Calculated properties

Compound, Symmetry, Case, Theory, Remark, Result
Hf6InN, R-3, -, OFR2, -, density of states within about 0.4 eV of the Fermi energy 0.776 states/eV per atom
Ba1 O9 Sr2 V3, P-3m1, -, DFT (r2SCAN), "doubtful: the cells may be in different spin or electronic states, so their differences needn't come from the stated change", density of states within about 0.4 eV of the Fermi energy 0.359 states/eV per atom
FeIr6Pt, P4/mmm, -, DFT (r2SCAN), -, density of states within about 0.4 eV of the Fermi energy 1.037 states/eV per atom; spin polarisation near the Fermi level 14.44 %; maximum site-projected spin moment 3.202 μ_B
LaIr2Al3, Cmcm, "neutral Al-on-Ir antisite, 24-atom cell", DFT (r2SCAN), -, density of states within about 0.4 eV of the Fermi energy 0.426 states/eV per atom
TaWSe4, Pmma, -, rVV10, -, density of states within about 0.4 eV of the Fermi energy 0.511 states/eV per atom; Hill shear modulus 27.34 GPa; Young's modulus (Voigt–Reuss–Hill average) 69.08 GPa; νH 0.263
Ga2 Mo1 Ti3, P4/mmm, -, HSEsol, -, density of states within about 0.4 eV of the Fermi energy 0.412 states/eV per atom
5H-CaAlSi, -, "As-for-Si substitution (site 3 of 3), 1 in every 20 substituted", DFT (r2SCAN), -, density of states within about 0.4 eV of the Fermi energy 0.310 states/eV per atom
Co1 Rh1 Zr4, I422, "neutral interstitial H, 24-atom supercell", DFT (r2SCAN), -, density of states within about 0.4 eV of the Fermi energy 1.056 states/eV per atom